Crystal	Symmetry	System	Theory	Remark	net magnetic moment of the simulation cell (spin only) [Bohr magnetons]	Largest atomic spin magnetic moment [Bohr magnetons]
β-silicon nitride	-	carbon dopant on a nitrogen site (site 2 of 2), 6.25% C substitution	PW91	-	0.999	0.343
GeSSe	Cc	gallium dopant on a germanium site, 25% Ga substitution	PBE	-	1	0.187
ordered Ge0.5Si2.5N4	Pm	carbon dopant on a nitrogen site (site 2 of 8), 6.25% C substitution	PBEsol	-	1	0.371
ordered Si0.5Ge0.5O2	P-4m2	neutral silicon vacancy, simulation box of 24 atoms	rev-vdW-DF2	-	4	0.771
Ba2ScTaO6	P4/mmm	neutral oxygen vacancy (next to 2 Sc), simulation box of 30 atoms	vdW-DF-C09	doubtful: the moment doesn't fit the electron count, so bands are partly filled on this k-mesh	1.032	0.210
Hg2SiO4	Fddd	neutral mercury vacancy, simulation box of 28 atoms	PBE+D3(BJ)	-	1.957	0.283
Al3PAs2	Imm2	neutral aluminum vacancy (next to 3 As and 1 P), simulation box of 54 atoms	r2SCAN	doubtful: the moment doesn't fit the electron count, so bands are partly filled on this k-mesh	1.25	0.193
WMoSSe3	P3m1	vanadium dopant on a molybdenum site, 1 in every 4 substituted	PBE+D3(BJ)	doubtful: the moment doesn't fit the electron count, so bands are partly filled on this k-mesh	0.691	0.267
CuPt-ordered In0.5Ga0.5P	R3m	lead dopant on an indium site, 1 in every 7 substituted	LDA	doubtful	0.232	0.063
ZrSnS3Se	P3m1	nitrogen dopant on a selenium site, 1 in every 4 substituted	PBE+D3(BJ)	-	1	0.503
Te2GeO6	P2_1/c	phosphorus dopant on an oxygen site (site 2 of 3), 1 in every 24 substituted	r2SCAN	-	1	0.404
Li2TaNbO6	R3	lead dopant on a lithium site (site 1 of 2), 1 in every 8 substituted	PBEsol	doubtful	0.045	0.008
Mg3ICl5	P31m	neutral copper at an interstitial site, simulation box of 27 atoms	r2SCAN+D3(BJ)	-	1	0.257
hexagonal gallium(III) nitride	-	neutral gallium vacancy, simulation box of 36 atoms	PBE	-	3	0.233
K6MnO4	P63mc	neutral O vacancy (8-fold site), 44-atom cell	WC	-	20	4.135
ZrGe3O8	Immm	bismuth dopant on a germanium site (site 2 of 2), 1 in every 6 substituted	r2SCAN	doubtful	0.250	0.056